Computed values

r2SCAN gives interstitial O at the Σ5 (210)[001] symmetric tilt grain boundary in diamond-cubic Si (most stable interstitial site, charge 0, one solute atom per 0.99 nm²) (remark: not checked against measurements) an E_seg relative to an interstitial site in bulk Si (negative if bound) of -0.82 eV.